r2SCAN+rVV10 gives EtSH adsorbed on hydroxylated monoclinic ZrO2(-111), with 4.5 bridging OH per nm² (adsorbed without dissociation, 0.75/nm²) (remark: at best metastable, as a reacted form is lower in r2SCAN+rVV10) a shortest adsorbate–surface S–Zr distance of 2.90 Å, a shortest S-H···O hydrogen bond length, from adsorbate H to acceptor O of 2.08 Å and a largest Δd(S-H) on adsorption of 0.013 Å.